Calculated properties

Formula & Symmetry & System & lab value & Method & Remark & Result \\
\hline
ordered In0.2Ga0.8As & I-4m2, no. 119 & neutral vacant arsenic site (site 3 of 3), 30-atom cell, from the pure elements & - & DFT-HSE06 & doubtful: it includes the strain energy of another functional's geometry & formation energy 3.85 eV \\
ordered MgS0.8Se0.2 (1 0 0) surface & I4/mmm, no. 139 & 3.7 Å film & - & DFT-HSE06 & - & electron affinity 3.03 eV \\
ordered InSe0.75S0.25 & - & indium-site gallium (site 1 of 4) in a sheet, 12.5% Ga & - & HSEsol+SOC & - & computed widest gap near the Fermi level 2.248 eV; computed gap between filled and empty levels 2.248 eV \\
Gd2Ti2O7 & Fd-3m & Lu substituting for Gd, 1 in 8 & undoped Gd2Ti2O7 (cubic pyrochlore, Fd-3m): band gap 3.5 eV & DFT-HSE06 & - & computed widest gap near the Fermi level 4.447 eV; computed gap between filled and empty levels 4.447 eV; net spin moment of the cell 49 μB; largest spin moment on one atom 6.835 μB \\
α-cristobalite silica & - & silicon-site iridium, 1 in 8 & - & AM05 & doubtful: it includes the strain energy of another functional's geometry & substitution energy 9.26 eV \\
AgCd2GaO4 & I-42m & - & - & DFT-PBEsol & without LO-TO splitting & highest zone-center phonon frequency 621 cm⁻¹ \\
Ca6PtO8 & Fm-3m, no. 225 & neutral interstitial lithium atom, 30-atom cell & - & DFT-PBEsol & doubtful & net spin moment of the cell 1 μB; largest spin moment on one atom 0.496 μB \\
Au4GeSb3 & Pm-3m & In substituting for Au (next to 6 Sb), 1 in 16 & - & DFT-HSE06 & - & substitution energy -0.08 eV \\
InGaTe3 & P1, no. 1 & neutral antisite gallium on the indium sublattice, 30-atom cell, from the pure elements & - & DFT (LDA) & doubtful: it includes the strain energy of another functional's geometry & formation energy 0.13 eV \\
Pd3Ni3Ge2Si (10-10) surface & P-62m, no. 189 & 21.5 Å film & - & N12 & - & density of states within about 0.2 eV of the Fermi level 0.326 states/eV per atom \\
Ag3AsS4 & Pmn21 & (100) surface, 3.9 Å film & - & HISS & - & computed band gap 3.21 eV \\
Mn2Co4AlSn & C2/m & - & - & DFT-HSE06 & - & net magnetic moment 1.84 μB per atom \\